First-principles data

DFT-r2SCAN run on N at the symmetric Σ5 (310)[001] tilt GB in Mo (bcc), interstitial impurity, 3.19 impurity atoms per nm² finished: shortest N-Mo contact = 2.09 Å, QTAIM (Bader) atomic charge of the N solute = -1.49 e, solute-induced expansion normal to the boundary (relative to the clean boundary) = 0.08 Å